With PBEsol on r²SCAN+rVV10 geometries, we obtain for a freestanding HfO₂ membrane with (1̄01) faces and 7 cation layers, derived from the monoclinic P21/c polymorph (pristine surface) (remark: not checked against measurements) a surface formation energy (mean of both faces) of 1.50 J/m^2, an E_rel (reference: bulk monoclinic P21/c) of 462.3 meV per cation and an abs(E_vac(top face) − E_vac(bottom face)) of 0.00 eV.
Calculations on a freestanding ZrO₂ membrane with (100) faces and 6 cation layers, derived from the monoclinic P21/c polymorph (1 HCl(ads) per side per cell, cell area 28 Å²) with r²SCAN on r²SCAN+rVV10 geometries (remark: not checked against measurements) yield a surface formation energy (mean of both faces, relative to the crystal and free HCl at 0 K) of 0.64 J/m^2, a ΔE vs. bulk m-phase (P21/c) and free HCl at 0 K of 183.6 meV per cation and an integral adsorption energy per HCl, starting from the uncovered film (negative for exothermic uptake) of -1.891 eV.
With LDA on r²SCAN+rVV10 geometries, we obtain for a free-standing (100) film of 6 cation layers cut from polar orthorhombic (Pca21) Hf0.5Zr0.5O2 (polar axis c, Hf and Zr in alternate planes, at -1.5% biaxial strain, bare) (remark: not checked against measurements) a surface formation energy (mean of both faces, relative to the equally strained crystal) of 1.85 J/m^2, an energy above the unstrained bulk P21/c phase of 517.0 meV per cation, a relative energy of the identically strained bulk counterpart (unstrained monoclinic P21/c bulk taken as zero) of 41.3 meV per cation and an electron potential energy in vacuum outside the positive polar surface minus that outside the negative one of -0.17 eV.
With one-shot HSE06 on r²SCAN+rVV10 orbitals and geometries, we obtain for a free-standing (100) film of 6 cation layers cut from rutile (P42/mnm) TiO2 (2×2 cell, with 1 × (O replaced by 2 F) on each face per 54 Å² cell) (remark: not checked against measurements) a surface formation energy (mean of both faces, relative to the crystal and free HF and H2O at 0 K) of 0.35 J/m^2, a reaction energy ΔEr of the pristine film with HF, releasing H₂O, per O replaced by 2 F (negative if favourable) of -1.363 eV and an IP − IP_bare (each from the bulk valence band edge and averaged over both faces) of 0.18 eV.